First-principles data

Compound & Case & Method & Remark & Result \\
\hline
amorphous InGaZnO$_4$ (a-InGaZnO$_4$) & O atom (bonded to 4 Zn at 1.90 to 2.04 Å), quenched sample no. 2, free of defects & r2SCAN with semicore states & such values missed their lab check; a learned potential made the glass & NQCC C_Q for ¹⁷O 2.34 MHz \\
indium gallium oxide (amorphous, 1 In per 2 Ga) & O atom (bonded to 2 In and 1 Ga; 3.78 Å from the defect) at an O vacancy holding one H (charge +1; as H on metal; the missing O was bonded to 2 In and 1 Ga; nearest metals Ga at 1.9 Å, In at 2.2 Å, In at 2.4 Å, Ga at 3.0 Å and Ga at 3.4 Å) & LAK on r2SCAN geometries & such values missed their lab check; a learned potential made the glass & NQCC C_Q for ¹⁷O 4.00 MHz \\
indium zinc oxide (amorphous, 1 In per 3 Zn) & O atom (bonded to 3 Zn; to 4 Zn without the defect; 1.59 Å from the defect) at interstitial H (charge +1; as a hydroxyl; nearest metals Zn at 2.3 Å, In at 2.5 Å, Zn at 2.7 Å, Zn at 2.7 Å and Zn at 2.8 Å) & HSE06 on r2SCAN geometries & such values missed their lab check; a learned potential made the glass; includes a lasting rearrangement of the glass; the sign means little, as η is near 1 & NQCC C_Q for ¹⁷O 1.96 MHz \\
amorphous InGaZnO_x (In/Ga/Zn molar ratio 1/1/2) & O atom (bonded to 1 In, 1 Ga and 1 Zn; 3.01 Å from the defect) at an O vacancy (charge 0; the missing O was bonded to 2 In and 2 Zn; nearest metals Zn at 1.7 Å, In at 2.2 Å, In at 2.6 Å, Zn at 3.0 Å and Ga at 3.1 Å) & HSE06 on r2SCAN geometries & such values missed their lab check; a learned potential made the glass & NQCC C_Q for ¹⁷O 7.17 MHz \\
amorphous In-Ga-Zn oxide (In:Ga:Zn = 2:2:1) & O atom (bonded to 2 In and 1 Ga; 3.17 Å from the defect) at interstitial H (charge -1; as H on metal; nearest metals In at 1.9 Å, In at 2.0 Å, In at 2.8 Å, In at 3.1 Å and In at 3.4 Å) & HSE06 on r2SCAN geometries & such values missed their lab check; a learned potential made the glass; usually not the lowest form at this charge & NQCC C_Q for ¹⁷O 3.53 MHz \\
amorphous InGaZnO_x (In/Ga/Zn molar ratio 10/1/1) & O atom (bonded to 1 In, 1 Ga and 1 Zn at 1.86 to 2.07 Å), quenched sample no. 4, free of defects & HSE06 on r2SCAN geometries & such values missed their lab check; a learned potential made the glass & NQCC C_Q for ¹⁷O 5.72 MHz \\
amorphous InGaZnO_x (In/Ga/Zn molar ratio 4/1/1) & O atom (bonded to 2 In and 1 Ga; 2.44 Å from the defect) at an O vacancy holding two H (charge 0; as two H on metals; the missing O was bonded to 2 In, 1 Ga and 1 Zn; nearest metals Ga at 2.0 Å, In at 2.4 Å, Zn at 2.4 Å, In at 2.5 Å and In at 3.2 Å) & LAK on r2SCAN geometries & such values missed their lab check; a learned potential made the glass & NQCC C_Q for ¹⁷O 5.39 MHz \\
amorphous InGaZnO_x (In/Ga/Zn molar ratio 2/1/1) & O atom (bonded to 2 In and 2 Ga; 3.88 Å from the defect) at interstitial H (charge -1; as a hydroxyl; nearest metals In at 2.8 Å, In at 2.8 Å, In at 2.9 Å, In at 3.0 Å and In at 3.1 Å) & HSE06 on r2SCAN geometries & such values missed their lab check; a learned potential made the glass; it may ionize in a larger cell; metals trap two of the electrons, and in HSE06 such forms are almost never as stable as charge +1; includes a lasting rearrangement of the glass & NQCC C_Q for ¹⁷O -3.67 MHz \\
amorphous In-Ga-Zn oxide (In:Ga:Zn = 4:2:3) & O atom (bonded to 3 In and 1 Zn; 3.71 Å from the defect) at interstitial H (charge -1; as H on metal; nearest metals In at 1.8 Å, In at 2.1 Å, Zn at 2.5 Å, Ga at 2.5 Å and Zn at 3.2 Å) & HSE06 on r2SCAN geometries & such values missed their lab check; a learned potential made the glass; usually not the lowest form at this charge & NQCC C_Q for ¹⁷O -1.74 MHz \\
amorphous InGaZnO_x (In/Ga/Zn molar ratio 1/2/1) & O atom (bonded to 1 In and 2 Ga; 3.13 Å from the defect) at interstitial H (charge -1; as H on metal; nearest metals Ga at 1.6 Å, Zn at 2.1 Å, Ga at 2.7 Å, Ga at 3.1 Å and Ga at 3.2 Å) & r2SCAN & such values missed their lab check; a learned potential made the glass; usually not the lowest form at this charge; includes a lasting rearrangement of the glass & NQCC C_Q for ¹⁷O 4.75 MHz; electric field gradient asymmetry parameter 0.16 \\
amorphous In-Ga oxide (In:Ga = 1:1) & O atom (bonded to 2 In and 1 Ga at 1.95 to 2.07 Å), defect-free, quenched sample 1 & LAK on r2SCAN geometries & such values missed their lab check; a learned potential made the glass & NQCC C_Q for ¹⁷O 5.20 MHz \\
amorphous InGaZnO_x (In/Ga/Zn molar ratio 1/3/2) & O atom (bonded to 1 In and 2 Ga at 1.83 to 2.26 Å), quenched sample no. 7, free of defects & HSE06 on r2SCAN geometries & such values missed their lab check; a learned potential made the glass & NQCC C_Q for ¹⁷O 5.82 MHz \\
amorphous Ga$_2$O$_3$ (a-Ga$_2$O$_3$) & O atom (bonded to 3 Ga; 3.93 Å from the defect) at an O vacancy (charge +2; the missing O was bonded to 3 Ga; nearest metals Ga at 2.2 Å, Ga at 2.4 Å, Ga at 2.7 Å, Ga at 3.4 Å and Ga at 3.5 Å) & HSE06 on r2SCAN geometries & such values missed their lab check; a learned potential made the glass & NQCC C_Q for ¹⁷O 5.12 MHz \\
gallium zinc oxide (amorphous, 2 Ga per 1 Zn) & O atom (bonded to 2 Ga and 2 Zn; to 2 Ga and 1 Zn without the defect; 3.68 Å from the defect) at interstitial H (charge +1; as a hydroxyl; nearest metals Ga at 2.4 Å, Ga at 2.5 Å, Zn at 2.8 Å, Zn at 2.9 Å and Zn at 3.3 Å) & LAK on r2SCAN geometries & such values missed their lab check; a learned potential made the glass; includes a lasting rearrangement of the glass & NQCC C_Q for ¹⁷O 3.28 MHz \\
amorphous In-Ga-Zn oxide (In:Ga:Zn = 5:1:3) & O atom (bonded to 3 In; to 3 In and 1 Zn without the defect; 2.19 Å from the defect) at an O vacancy (charge +2; the missing O was bonded to 3 In; nearest metals In at 2.1 Å, In at 2.4 Å, In at 2.5 Å, Ga at 3.1 Å and Zn at 3.5 Å) & HSE06 on r2SCAN geometries & such values missed their lab check; a learned potential made the glass & NQCC C_Q for ¹⁷O 6.67 MHz \\
amorphous InGaZnO_x (In/Ga/Zn molar ratio 5/1/6) & O atom (bonded to 3 In and 1 Zn; 3.38 Å from the defect) at an O vacancy (charge +2; the missing O was bonded to 1 In, 1 Ga and 1 Zn; nearest metals Zn at 2.4 Å, Ga at 2.7 Å, In at 2.8 Å, Zn at 3.2 Å and Zn at 3.3 Å) & LAK on r2SCAN geometries & such values missed their lab check; a learned potential made the glass & NQCC C_Q for ¹⁷O 1.52 MHz \\
amorphous InGaZnO_x (In/Ga/Zn molar ratio 1/3/6) & O atom (neighbours Zn at 1.87 Å (which has 4 O), In at 2.05 Å (5 O), In at 2.07 Å (6 O); 2.4 Å from the defect) at interstitial H (charge -1; as H on metal; nearest metals Ga at 1.6 Å, Zn at 2.1 Å, In at 2.7 Å, Zn at 3.2 Å and Ga at 3.3 Å) & HSE06 on r2SCAN geometries & such values missed their lab check; a learned potential made the glass; usually not the lowest form at this charge; includes a lasting rearrangement of the glass & NQCC C_Q for ¹⁷O 4.94 MHz; electric field gradient asymmetry parameter 0.26 \\
amorphous In-Ga-Zn oxide (In:Ga:Zn = 3:1:1) & O atom (bonded to 3 In and 1 Zn; 2.85 Å from the defect) at an O vacancy holding one H (charge +1; as H on metal; the missing O was bonded to 2 In and 1 Zn; nearest metals In at 1.9 Å, In at 2.2 Å, Zn at 3.0 Å, Ga at 3.2 Å and In at 3.7 Å) & LAK on r2SCAN geometries & such values missed their lab check; a learned potential made the glass; includes a lasting rearrangement of the glass & NQCC C_Q for ¹⁷O 2.89 MHz \\
gallium zinc oxide (amorphous, 1 Ga per 2 Zn) & O atom (bonded to 1 Ga and 2 Zn at 1.80 to 2.02 Å), quenched sample no. 2, free of defects & r2SCAN with semicore states & such values missed their lab check; a learned potential made the glass & NQCC C_Q for ¹⁷O 5.02 MHz \\
amorphous In-Ga-Zn oxide (In:Ga:Zn = 3:1:2) & O atom (bonded to 2 In and 1 Zn; 3.48 Å from the defect) at an O vacancy (charge 0; the missing O was bonded to 1 In and 3 Zn; nearest metals In at 1.7 Å, Zn at 2.0 Å, Zn at 2.3 Å, Zn at 2.5 Å and Zn at 3.4 Å) & LAK on r2SCAN geometries & such values missed their lab check; a learned potential made the glass; it may ionize in a larger cell & NQCC C_Q for ¹⁷O 5.30 MHz \\
amorphous In-Zn oxide (In:Zn = 5:1) & O atom (bonded to 4 In at 2.06 to 2.24 Å), defect-free, quenched sample 2 & HSE06 on r2SCAN geometries & such values missed their lab check; a learned potential made the glass & NQCC C_Q for ¹⁷O 2.27 MHz \\
indium zinc oxide (amorphous, 1 In per 1 Zn) & O atom (bonded to 3 In and 1 Zn; 2.88 Å from the defect) at interstitial H (charge -1; as H on metal; nearest metals In at 1.8 Å, Zn at 2.3 Å, Zn at 2.6 Å, Zn at 2.7 Å and In at 3.2 Å) & LAK on r2SCAN geometries & such values missed their lab check; a learned potential made the glass; usually not the lowest form at this charge & NQCC C_Q for ¹⁷O -2.12 MHz \\